First-principles data

Task: estimate the DFT (r2SCAN) result for Na on C's site in 4H-SiC (P63mc) (4H polytype, hexagonal (h) C site, charge +2, 1 unpaired electron, Na relaxed off the site, like an interstitial beside a vacancy).
Answer: off-centre shift of sodium relative to the lattice site 1.20 Å